First-principles data

With r²SCAN, we obtain for Zr2NiGe2 [C2/m] (remark: metallic, and in good metals electrons carry most of the heat) a B/G of 1.82, a longitudinal wave velocity of 5.86 km s⁻¹, a transverse sound velocity of 3.30 km s⁻¹, an average acoustic velocity of 3.67 km s⁻¹, a T_D of 426 K and a minimum lattice thermal conductivity κ_min of 1.1 W/m·K.

With r²SCAN, we obtain for Li2PdSb [F-43m] an ε_1 at 633 nm of -2.1 and an ε_2 at 633 nm of 1.0.